1. substitutional B on the Si site with added H near the SiO2/4H-SiC{0001} interface, 3.7 Å inside 4H-SiC from interface 1, SiO2/4H-SiC on the (0001) Si face: TASK (remark: one site in one model; one charge is only metastable; the same calculation in HSE06 missed its lab check) Et − Ev (0/-1), 4H-SiC 3.34 eV